compound  symmetry  case  method  remark  result
HfZrO<sub>4</sub>  Pc, monoclinic  magnesium dopant on a hafnium site next to a vacant oxygen site (MgHf–VO), on the O site with 2 Hf + 1 Zr neighbours at a mean 2.11 Å, net spin 0 μB at charge 0 and 1 μB at charge -1  DFT-HSE06  the host also self-traps holes; such barriers missed their lab check, and real ones can be far lower  ΔE<sub>b</sub> for h⁺ capture (Marcus), initial charge state -1 2.50 eV
β-Si<sub>3</sub>N<sub>4</sub>(0001) (6.0 NH<sub>2</sub>/nm², 6.0 NH/nm²) after adding 2.7 HCl/nm²  -  one impact of a neutral 50 eV Ar atom, incident along the normal, on a line that passes 1.67 Å from Cl 1.9 Å above the top and 1.51 Å from H 0.5 Å above the top, slab at 0 K  r2SCAN molecular dynamics  one trajectory, not a mean  final kinetic energy E<sub>k</sub> of the atoms left behind after a 295 fs simulation 9.02 eV; potential energy change at the end of the simulation (295 fs) 21.68 eV; dissipated energy E<sub>diss</sub> from damping that mimics the surrounding solid (end of run, 295 fs) 19.77 eV